Simulation summary

Formula & Symmetry & System & Functional & Total spin-up minus spin-down population of the Ca atoms [electrons] & Total spin-up minus spin-down population of the Ga atoms [electrons] & Total spin-up minus spin-down population of the O atoms [electrons] & Total spin-up minus spin-down population of the Zr atoms [electrons] \\
\hline
β-Ga2O3 & C2/m & Ca on Ga's site next to Zr on Ga's site, charge +1, spin 1/2, on the Ga site with 6 O at a mean 2.00 Å and the Ga site with 6 O at a mean 2.00 Å, about C1 symmetry & DFT-HSE06 & 0.00 & -0.01 & 1.02 & 0.00 \\